Simulation summary

The reaction O-Si(OEt)3* + N2H4 → O-Si(OEt)2(NHNH2)* + EtOH (co-reactant's ligand exchange; following O-H* + Si(OEt)4 → O-Si(OEt)3* + EtOH; the grafted Si is bonded to one O of the surface) on (101) surface of α-cristobalite SiO2 with 4.9 Q³ silanols per nm² (slab area 1.63 nm² per cell) was studied in transition-state theory on HSE06-D3(BJ)//r²SCAN+rVV10 with a CCSD(T) cluster correction (remark: r2SCAN+rVV10 missed its lab check on barriers; a higher saddle may lie on the way), where its log10 of the number of barrier crossings per second per free site from the gas at 1 Torr and 100 °C equals -8.3, its log10 of the number of barrier crossings per second per free site from the gas at 1 Torr and 200 °C equals -6.4, its log10 of the number of barrier crossings per second per free site from the gas at 1 Torr and 300 °C equals -5.2, its log10 of the number of barrier crossings per second per free site from the gas at 1 Torr and 400 °C equals -4.4, its log10(k/s⁻¹) from the adsorbed state at 100 °C equals -7.9 and its log10(k/s⁻¹) from the adsorbed state at 200 °C equals -3.9.